Simulation summary

monoclinic HfO₂ (P2₁/c), La_Hf–Sn_Hf center, lowest-energy configuration for each charge state / HSE06 hybrid DFT (remark: the supercell may bias an open shell's anisotropy; not checked against measurements) / P_min (q = 0), lowest principal value of the elastic dipole tensor Pij (P > 0 for expansion): 12.8 eV / intermediate eigenvalue of the elastic dipole tensor in charge state 0 (positive for lattice expansion): 20.9 eV / highest principal component of the elastic dipole tensor, P_max (charge state 0, positive for expansion of the host): 28.3 eV
wurtzite GaN, Cd_Ga–Mn_Ga center, lowest-energy configuration for each charge state / DD-r²SCAN (remark: not checked against measurements) / P_min (q = 0), lowest principal value of the elastic dipole tensor Pij (P > 0 for expansion): 7.1 eV / intermediate eigenvalue of the elastic dipole tensor in charge state 0 (positive for lattice expansion): 8.6 eV / highest principal component of the elastic dipole tensor, P_max (charge state 0, positive for expansion of the host): 14.3 eV
4H-SiC, pair made of vanadium replacing silicon and fluorine in an interstitial position, lowest-energy configuration for each charge state / DD-r²SCAN (remark: not checked against measurements) / lowest principal value of the force dipole tensor at defect charge q = -2, Fermi level at the top of the valence band (positive when it dilates the crystal): 17.7 eV / P2 (principal elastic dipole components ordered P1 ≤ P2 ≤ P3, positive = expansive), q = -2, EF = E_VBM: 19.7 eV / largest principal value of the elastic dipole tensor in charge state -2 with the Fermi level at the VBM (positive for lattice expansion): 27.6 eV
α-quartz SiO2 (P3221), P on Si's site next to Sn on Si's site, in its lowest form at each charge / DD-r²SCAN (remark: not checked against measurements) / lowest principal value of the force dipole tensor at defect charge q = +1, Fermi level at the top of the valence band (positive when it dilates the crystal): -4.3 eV / P2 (principal elastic dipole components ordered P1 ≤ P2 ≤ P3, positive = expansive), q = +1, EF = E_VBM: 2.0 eV / largest principal value of the elastic dipole tensor in charge state +1 with the Fermi level at the VBM (positive for lattice expansion): 4.0 eV